When an isolated sheet of MoSSe [#6] (2 layers) is calculated with DFT-LDA (remark: doubtful), the electron affinity (EA) is 4.58 eV.